DFT results

We ran PBE0-D3(BJ)//ωB97X-D3(BJ) on the gas-phase dissociative electron attachment e⁻ + MoCl2(OH) → MoCl(OH) + Cl⁻ (remark: not checked against measurements) and found that its minimum energy thermochemically required for the reaction at 0 K is 0.63 eV.

When the gas-phase dissociative electron attachment e⁻ + GeCl(OMe) → Ge(OMe) + Cl⁻ is calculated with B2GP-PLYP-D3(BJ)//ωB97X-D3(BJ) (remark: not checked against measurements), the minimum energy thermochemically required for the reaction at 0 K is 0.77 eV.

We ran CCSD(T)//ωB97X-D3(BJ) on the gas-phase dissociative electron attachment e⁻ + HfH2F → HfH2 + F⁻ (remark: not checked against measurements; a structure keeps a stray imaginary mode) and found that its minimum energy thermochemically required for the reaction at 0 K is 3.71 eV.

We ran PBE0-D3(BJ)//ωB97X-D3(BJ) on the gas-phase EI fragmentation CHF=CH + e⁻ → [F]⁺ + C₂H₂ + 2e⁻ (parent molecule: 2-fluorovinyl radical) (remark: not checked against measurements) and found that its minimum energy thermochemically required for the reaction at 0 K is 19.62 eV.

When the gas-phase dissociative electron attachment e⁻ + tBuBr → tBu + Br⁻ (parent molecule: tert-butyl bromide) is calculated with CCSD(T)//ωB97X-D3(BJ) (remark: not checked against measurements), the minimum energy thermochemically required for the reaction at 0 K is -0.28 eV.

When the gas-phase ion-pair formation e⁻ + HfH2F2 → HfH2F⁺ + F⁻ + e⁻ is calculated with ωB97M-V//ωB97X-D3(BJ) (remark: not checked against measurements), the minimum energy thermochemically required for the reaction at 0 K is 11.34 eV.

We ran CCSD(T)//ωB97X-D3(BJ) on the gas-phase ion-pair formation e⁻ + NiOCl → NiO⁺ + Cl⁻ + e⁻ (remark: not checked against measurements; some of this molecule's thresholds have a large triples correction) and found that its minimum energy thermochemically required for the reaction at 0 K is 9.21 eV.

We ran PBE0-D3(BJ)//ωB97X-D3(BJ) on the gas-phase dissociative ionization e⁻ + GeCl2(py) → GeCl2⁺ + pyridine + 2 e⁻ (py: pyridine) (remark: not checked against measurements) and found that its minimum energy thermochemically required for the reaction at 0 K is 11.04 eV.

When the electron-impact fragmentation of ZnH₂ gas into the cation ZnH⁺ and the atomic anion H⁻ is calculated with ωB97M-V//ωB97X-D3(BJ) (remark: not checked against measurements), the minimum energy thermochemically required for the reaction at 0 K is 10.44 eV.

When the gas-phase dissociative electron attachment e⁻ + Ta(NtBu)Br → TaBr + NtBu⁻ is calculated with r2SCAN-D4//ωB97X-D3(BJ) (remark: not checked against measurements; includes a large, rough spin-orbit shift; a ground state's spin is unsure), the minimum energy thermochemically required for the reaction at 0 K is 5.87 eV.

When the gas-phase reaction e + SnH₂(C₂H₄) → SnH(C₂H₄) + H⁺ + 2e is calculated with r2SCAN-D4//ωB97X-D3(BJ) (remark: not checked against measurements), the minimum energy thermochemically required for the reaction at 0 K is 16.08 eV.

We ran B2GP-PLYP-D3(BJ)//ωB97X-D3(BJ) on the capture of a free electron by vapor-phase WOCl₄(C₂H₄) with dissociation to WOCl₄⁻ + C₂H₄ (remark: not checked against measurements) and found that its minimum energy thermochemically required for the reaction at 0 K is -3.18 eV.

When the gas-phase dissociative electron attachment e⁻ + CF3CH2CHF2 → CF3CH2 + CHF2⁻ (parent molecule: 1,1,1,3,3-pentafluoropropane) is calculated with PBE0-D3(BJ)//ωB97X-D3(BJ) (remark: not checked against measurements), the minimum energy thermochemically required for the reaction at 0 K is 3.40 eV.

When the gas-phase dissociative electron attachment e⁻ + ZnEt(NH2) → Zn(NH2) + C2H5⁻ is calculated with ωB97M-V//ωB97X-D3(BJ) (remark: not checked against measurements), the minimum energy thermochemically required for the reaction at 0 K is 3.24 eV.

We ran r2SCAN-D4//ωB97X-D3(BJ) on the gas-phase dissociative ionization e⁻ + GeHCl → GeH + Cl⁺ + 2 e⁻ (remark: not checked against measurements) and found that its minimum energy thermochemically required for the reaction at 0 K is 17.10 eV.

When the gas-phase ion-pair formation e⁻ + CoCl(tmeda) → Co(tmeda)⁺ + Cl⁻ + e⁻ (tmeda: tetramethylethylenediamine) is calculated with B2GP-PLYP-D3(BJ)//ωB97X-D3(BJ) (remark: not checked against measurements), the minimum energy thermochemically required for the reaction at 0 K is 5.92 eV.

When the gas-phase reaction e + CH₂FCF₃ → CF₃CHF + H⁺ + 2e (parent molecule: 1,1,1,2-tetrafluoroethane) is calculated with B2GP-PLYP-D3(BJ)//ωB97X-D3(BJ) (remark: this method's mean absolute error is over its lab check's limit), the minimum energy thermochemically required for the reaction at 0 K is 17.81 eV.

When the capture of a free electron by vapor-phase TaCl(OH) with dissociation to TaCl⁻ + OH is calculated with PBE0-D3(BJ)//ωB97X-D3(BJ) (remark: not checked against measurements; includes a large, rough spin-orbit shift; a ground state's spin is unsure), the minimum energy thermochemically required for the reaction at 0 K is 4.48 eV.

We ran ωB97M-V//ωB97X-D3(BJ) on the gas-phase dissociative electron attachment e⁻ + AlH2(NH3) → AlH2⁻ + NH3 (remark: not checked against measurements) and found that its minimum energy thermochemically required for the reaction at 0 K is -0.19 eV.

We ran B2GP-PLYP-D3(BJ)//ωB97X-D3(BJ) on the dissociative attachment process e + GeF₄(NH₃) → F⁻ + GeF₃(NH₃) in the gas phase (remark: not checked against measurements) and found that its minimum energy thermochemically required for the reaction at 0 K is 2.01 eV.

We ran PBE0-D3(BJ)//ωB97X-D3(BJ) on the gas-phase dissociative ionization e⁻ + InMe(O2CH) → InMe⁺ + O2CH + 2 e⁻ (remark: not checked against measurements) and found that its minimum energy thermochemically required for the reaction at 0 K is 10.19 eV.

When the gas-phase dissociative ionization e⁻ + GeH3Et → GeH3⁺ + C2H5 + 2 e⁻ is calculated with ωB97M-V//ωB97X-D3(BJ) (remark: not checked against measurements), the minimum energy thermochemically required for the reaction at 0 K is 11.03 eV.

We ran B2GP-PLYP-D3(BJ)//ωB97X-D3(BJ) on the gas-phase dissociative electron attachment e⁻ + Ir(EtCp) → Ir + EtCp⁻ (remark: not checked against measurements; includes a large, rough spin-orbit shift) and found that its minimum energy thermochemically required for the reaction at 0 K is 1.42 eV.

When the gas-phase ion-pair formation e⁻ + SiEt2 → SiEt⁺ + C2H5⁻ + e⁻ is calculated with CCSD(T)//ωB97X-D3(BJ) (remark: not checked against measurements), the minimum energy thermochemically required for the reaction at 0 K is 10.03 eV.

When the gas-phase dissociative electron attachment e⁻ + Sn(NEtMe)2 → Sn(NEtMe) + NEtMe⁻ is calculated with ωB97M-V//ωB97X-D3(BJ) (remark: not checked against measurements), the minimum energy thermochemically required for the reaction at 0 K is 1.97 eV.

We ran ωB97M-V//ωB97X-D3(BJ) on the process Pt(O₂CH)₂(g) + e⁻ → Pt(O₂CH)(g) + O₂CH⁺(g, rearranged) + 2e⁻ (remark: not checked against measurements) and found that its minimum energy thermochemically required for the reaction at 0 K is 12.09 eV.

We ran PBE0-D3(BJ)//ωB97X-D3(BJ) on the gas-phase dissociative electron attachment e⁻ + Rh(O)H2 → Rh(O)H⁻ + H (remark: not checked against measurements; a ground state's spin is unsure) and found that its minimum energy thermochemically required for the reaction at 0 K is 0.71 eV.

We ran r2SCAN-D4//ωB97X-D3(BJ) on SiH₃⁻ formation from gaseous Hf(SiH₃)Cl₃ by electron-induced ion-pair dissociation, leaving HfCl₃⁺ (remark: not checked against measurements) and found that its minimum energy thermochemically required for the reaction at 0 K is 9.01 eV.

When the gas-phase dissociative electron attachment e⁻ + MeCpH → C5H5 (SMILES [C]1=CC=CC1) + CH3⁻ (parent molecule: 1-methylcyclopentadiene) is calculated with B2GP-PLYP-D3(BJ)//ωB97X-D3(BJ) (remark: not checked against measurements), the minimum energy thermochemically required for the reaction at 0 K is 4.63 eV.

When the gas-phase ion-pair formation e⁻ + Ti(C5Me5)(OMe)3 → Ti(OMe)3⁺ + C5Me5⁻ + e⁻ is calculated with r2SCAN-D4//ωB97X-D3(BJ) (remark: not checked against measurements), the minimum energy thermochemically required for the reaction at 0 K is 8.21 eV.

We ran r2SCAN-D4//ωB97X-D3(BJ) on the gas-phase ion-pair formation e⁻ + TiF4(NCMe) → TiF4⁻ + MeCN⁺ + e⁻ (NCMe: acetonitrile) (remark: not checked against measurements) and found that its minimum energy thermochemically required for the reaction at 0 K is 11.06 eV.

When the gas-phase dissociative ionization e⁻ + Nb(NtBu)Br3 → NbBr3 + NtBu⁺ (rearranged) + 2 e⁻ is calculated with ωB97M-V//ωB97X-D3(BJ) (remark: not checked against measurements; the double hybrid and the other functionals disagree), the minimum energy thermochemically required for the reaction at 0 K is 11.47 eV.